Calculated properties

Task: estimate the HSE06 + spin-orbit coupling result for negative charge carriers (e⁻) in Ba2CaWN4 (Fddd).
Answer: highest power factor over relaxation time (300 K) 12 ×10¹⁰ W/(m K² s), highest power factor over relaxation time (600 K) 27 ×10¹⁰ W/(m K² s) and highest power factor over relaxation time (900 K) 33 ×10¹⁰ W/(m K² s)

Task: estimate the HSE06 + spin-orbit coupling result for holes in AgRhS2 (R-3m).
Answer: highest power factor over relaxation time (300 K) 20 ×10¹⁰ W/(m K² s), highest power factor over relaxation time (600 K) 46 ×10¹⁰ W/(m K² s) and highest power factor over relaxation time (900 K) 69 ×10¹⁰ W/(m K² s)